Calculated properties

[r2SCAN] BaRh2Zn2 (No. 139), Cs(Ba) defect, 1 out of 5: substitution energy = 2.44 eV
[mBEEF] Co2Mo3RuSi3 (No. 156), Ga(Si) defect (next to 3 Co, 3 Mo, 1 Ru and 3 Si), 1 out of 12 (remark: doubtful: it includes the strain energy of another functional's geometry): substitution energy = 0.35 eV
[rVV10] As8Se3 (No. 166), Br(Se) defect (6-fold site), 1 out of 12: substitution energy = -0.16 eV
[LDA] CdSn2Te3 (No. 139), Bi(Sn) defect, 1 out of 10 (remark: doubtful: it includes the strain energy of another functional's geometry): substitution energy = 0.23 eV
[r2SCAN] B2 CuPd, Na(Cu) defect, 1 out of 16: substitution energy = 0.56 eV
[SCAN+rVV10] IrPtNi2Al4 (Cm), Cu substituting for Ni (next to 8 Al, 4 Ir, 1 Ni and 1 Pt), 1 in 8 (remark: doubtful: it includes the strain energy of another functional's geometry): substitution energy = 0.65 eV
[r2SCAN] Mg5O6Zn (No. 155), N(O) defect (site 1 of 3), 1 out of 24: substitution energy = 5.97 eV
[r²SCAN+D3(BJ)-ATM+SOC] Mg3PtSi2Y3 (No. 157), Zn(Si) defect, 1 out of 12: substitution energy = 1.53 eV
[PBEsol] Na2O6SiTe (No. 146), vanadium-for-tellurium substitution, 1 out of 4 (remark: doubtful: two programs disagree under PBEsol): substitution energy = -2.17 eV
[HSE06+D3(BJ)] GeS4Se6Sn4 (No. 156), In(Sn) defect (site 2 of 4), 1 out of 12 (remark: doubtful: it includes the strain energy of another functional's geometry): substitution energy = 0.66 eV
[r²SCAN+rVV10] AlCuSSe (No. 24), Ga(Al) defect, 1 out of 8: substitution energy = 0.88 eV
[r2SCAN] Sc2NbSi2 (P4/mbm), Hf substituting for Sc, 1 in 12: substitution energy = -0.37 eV
[r2SCAN] monoclinic Pt3Si, Ir(Pt) defect (site 2 of 3), 1 out of 24: substitution energy = 0.50 eV
[PET-OMat-S (machine-learned potential)] VIr6Rh (P4/mmm), Fe substituting for Ir (next to 8 Ir and 4 Rh), 1 in 24: substitution energy = 0.07 eV
[MACE-MPA-0 (machine-learned potential)] STeW, In(W) defect (6-fold site) in a sheet, 1 out of 12: substitution energy = 1.36 eV
[SevenNet-0 (machine-learned potential)] N2TaY (No. 166), Lu(Y) defect, 1 out of 7: substitution energy = -0.35 eV
[PBEsol] antifluorite magnesium germanide, Sb(Mg) defect, 1 out of 32: substitution energy = 1.77 eV
[PET-OMAD-S (machine-learned potential)] As2BiPd7 (No. 69), Ag(Pd) defect (4-fold site), 1 out of 21 (remark: doubtful): substitution energy = 1.02 eV
[SCAN] ilmenite-type zinc metagermanate, Au(Zn) defect, 1 out of 8 (remark: doubtful: it includes the strain energy of another functional's geometry): substitution energy = 5.51 eV
[r2SCAN] AsMgRu (No. 129), Co(Ru) defect, 1 out of 8: substitution energy = 0.54 eV
[LDA] Mg2RuIn (P63/mmc), Cd substituting for In, 1 in 8 (remark: doubtful: it includes the strain energy of another functional's geometry): substitution energy = 0.60 eV
[HSE06] CaIr2Sn2 (No. 67), Sr(Ca) defect, 1 out of 6 (remark: doubtful: it includes the strain energy of another functional's geometry): substitution energy = -0.03 eV
[MS-B86bl] vanadium ditelluride (No. 164), Ti(V) defect, 1 out of 9 (remark: doubtful: it includes the strain energy of another functional's geometry): substitution energy = -1.23 eV
[mBEEF] Ge2Sb4SeTe7 (No. 6), I(Te) defect (site 2 of 7), 1 out of 14 (remark: doubtful: it includes the strain energy of another functional's geometry): substitution energy = 0.38 eV